Computed values

HSE06 run on lithium zinc bismuth fluoride (LiZnBiF₆) (P3) finished: computed smallest direct gap = 6.731 eV, harmonic average of the effective mass of holes over crystal directions = 2.288 m_0
HSE06 run on In3Ga2AlP6 (C222), on the lattice of In3Ga2AlAs6 finished: computed smallest direct gap = 1.291 eV
HSE06 run on ordered Cd₀.₂₅Hg₀.₅Zn₀.₂₅S (P3m1) finished: computed smallest direct gap = 1.197 eV
HSEsol run on strontium oxide (SrO₂) (Cmcm), +0.75% uniaxial strain along [001] finished: computed smallest direct gap = 4.738 eV